First-principles data

Calculations on KLuGe2O6 (C2/c) with DFT-r2SCAN yield a mean Bader basin volume (K) of 17.6 Å³, a mean Bader basin volume (Lu) of 11.9 Å³, a mean Bader basin volume (Ge) of 7.9 Å³ and a mean Bader basin volume (O) of 15.7 Å³.
With r2SCAN+rVV10, we obtain for CaKI2Br (P21/m) a mean Bader basin volume (K) of 22.7 Å³, a mean Bader basin volume (Ca) of 14.6 Å³, a mean Bader basin volume (I) of 52.9 Å³ and a mean Bader basin volume (Br) of 45.2 Å³.